First-principles data

Mn5FeSn2 (Amm2) | r²SCAN+rVV10 | density of states within about 0.2 eV of the Fermi level 0.552 states/eV per atom | spin polarisation near the Fermi level -30.99 % | largest spin moment on one atom 3.745 μB
B2 ZrRu (Pm3̄m, cubic), under biaxial strain of -1.2% in the (001) plane | GGA-PBE (remark: without LO-TO splitting) | top optical phonon 191 cm⁻¹
GaAlP₂ (R3m, rhombohedral), under biaxial strain of +1.2% in the (0001) plane | GFN1-xTB (tight binding) | energy relative to the unstrained cell 2.936 meV/atom | mean in-plane stress, positive in tension 1.758 GPa
RuVO₄ (Cmmm, orthorhombic) | GGA-PBEsol | density 6.040 g/cm³ | mean distance to the nearest neighbour 1.902 Å | lattice constant a 6.514 Å | lattice constant b 6.611 Å | lattice constant c 2.758 Å | mean distance from the V site to its 6 nearest neighbours 1.892 Å
Ti₂Ta₃NbN₆ (P6̄m2, hexagonal) | SevenNet-l3i5 (machine-learned potential) | lowest optical phonon at the zone centre (negative if imaginary) 58.10 cm⁻¹
Be₆Ni₇Ge₂ (Fd3̄m, cubic) | GGA-PBE | net moment 0.0 μB per atom
rutile GeO₂, applied [100]–[001] shear of +4.5% | rigid-ion Morse (force field) | lowest optical phonon at the zone centre (negative if imaginary) 207.2 cm⁻¹
KLaHfTiO6 (Pmm2), +1.2% biaxial strain in the (100) plane | GGA-PBEsol (remark: doubtful) | hole mass (harmonic mean over directions) 1.721 m_e
cubic SrF₂, (110) biaxial strain, ε_∥ = +1.6%, ε_⊥ = 0 | GGA-PBEsol | energy relative to the unstrained cell 3.210 meV/atom | mean in-plane stress, positive in tension 2.497 GPa
TiSiC2 (P3m1) | LDA | lowest optical phonon at the zone centre (negative if imaginary) 61.09 cm⁻¹
La4AgAlSn2 (C2/m) | PET-OMAD-S (machine-learned potential) | energy of formation -0.6 eV per atom
Y₈O₈STe₃ (P4/mmm, tetragonal), pressure: 4 GPa | GGA-PBEsol | change in volume -4.130 %
VNiSi (F4̄3m, cubic) | PET-OMat-S (machine-learned potential) | shear modulus (Hill average) 72.45 GPa | Young's modulus (Hill average) 188.5 GPa | elastic constant C11 237.8 GPa | elastic constant C12 118.1 GPa | elastic constant C44 82.33 GPa | Poisson's ratio (Hill average) 0.301
SrFePt (Imma, orthorhombic), under uniaxial strain of +2.4% in the [100] direction | GGA-PBEsol | longest distance from Sr to its first shell of neighbours 3.402 Å | mean transverse strain -0.776 %
VSn₂S₆, two-dimensional structure, biaxial strain ε_∥ = +2% | r²SCAN | net moment 0.1 μB per atom
Ge2SSe, sheet | CHGNet 0.3.0 (machine-learned potential) (remark: doubtful: it relaxed to a cell whose proportions differ from the given one's by over 8%) | lowest optical phonon at the zone centre (negative if imaginary) 61.24 cm⁻¹
Cd₂HgZnTe₄ (Cm, monoclinic) | GGA-PBEsol | energy of formation -0.2 eV per atom
LaBiAl₂O₆ (R32, rhombohedral), under biaxial strain of -1% in the (0001) plane | r²SCAN | strain normal to the (0001) plane 0.486 %
IrPS (Pmn2₁, orthorhombic) | GGA-PBEsol (remark: doubtful: it includes the strain energy of another functional's geometry) | energy of formation -0.8 eV per atom
W3MoGeSi7 (Pm), -3% biaxial strain in the (010) plane | LDA (VWN) | density of states within about 0.4 eV of the Fermi level 0.120 states/eV per atom
Sb₂Se₈I (I422, tetragonal) | PET-MAD-S 1.6 (machine-learned potential) | lowest optical phonon at the zone centre (negative if imaginary) -82.73 cm⁻¹
RbLaAu₄O₈ (I4̄, tetragonal), (001) biaxial strain, ε_∥ = -3.6%, ε_⊥ = 0 | MACE-MPA-0 (machine-learned potential) | energy relative to the unstrained cell 23.04 meV/atom | mean in-plane stress, positive in tension -7.305 GPa
SrZrC₄ (C2/m, monoclinic) | PET-OMat-S (machine-learned potential) (remark: without LO-TO splitting) | top optical phonon 1624 cm⁻¹
alpha-Al₂O₃, under biaxial strain of -1.2% in the (0001) plane | GW (G0W0@PBE) | computed band gap 8.8 eV [experiment: unstrained Al2O3 (α, R-3c): band gap = 8.8 eV (direct)]